First-principles data

- surface reaction cyclo[CH(SiH2)CHCHCHCH]* → cyclo[CH(SiH)CHCHCHCH]* + H* over the Si-terminated (210) facet of HfSi (axes b < c < a): rev-vdW-DF2 (remark: this method missed its lab check) forward barrier Ea,fwd, referenced to the adsorbed reactant 0.35 eV